Calculated properties

crystal  space group  system  functional  result  experimental value
CdPd7  Fm-3m, cubic  +1.2% uniaxial strain along [110]  GGA-PBEsol  calculated band gap 0.0 eV  -
Sn2Rh  I4/mcm, tetragonal  -  BEEF-vdW  ΔH_f -0.4 eV atom⁻¹  -
NbC  P-6m2, hexagonal  -  r²SCAN  ΔH_f -0.3 eV atom⁻¹  NbC (face-centred cubic, Fm-3m): formation enthalpy -140.6 kJ/mol, or -0.7286 eV/atom
Rb2AuCuTe2  P-6m2  -  GGA-PBEsol  lowest optical phonon frequency at Γ (imaginary shown as negative) 32.98 cm-1  -